Calculated properties

formula  case  method  remark  log10 of the net rate per site in s⁻¹ at 150 °C, ignoring competing reactions  log10 of the net rate per site in s⁻¹ at 250 °C, ignoring competing reactions  log10 of the net rate per site in s⁻¹ at 350 °C, ignoring competing reactions
a-HfO$_2$ (6.7 OH/nm²)  reaction Hf(NMe2)4 → HfC8H24N4(H)* (in which the surface's O-H bond parts, with what it took from the surface in brackets; Hf(NMe2)4 = tetrakis(dimethylamido)hafnium) at a full inhibitor layer of imidazole (bound by imidazole + OH* → C3H3N2* + H2O; 3.3 per nm²), 1.19 nm² supercell, gas pressure 10 Pa  transition-state theory on rev-vdW-DF2//r²SCAN+rVV10  not checked against measurements; from a constrained structure, not a true saddle; one patch of a glass that a learned potential made; the product can fall back, so it assumes a further step that takes 1 s; the true top may be higher; with estimated vibrations  -2.2  -5.7  -8.2
bare Cu(111)  reaction [C6H4N3]* + Ru(tmm)(CO)3 → [C6H4N3]Ru(tmm)(CO)2* + CO (Ru(tmm)(CO)3 = tricarbonyl(trimethylenemethane)ruthenium) at a full inhibitor layer of benzotriazole (bound by benzotriazole → C6H4N3* + ½ H2; 4.7 per nm²), less one molecule per cell,, 1.48 nm² cell, gas at 10 Pa  transition-state theory on r²SCAN+rVV10  not checked against measurements; with estimated vibrations  -18.2  -14.9  -12.7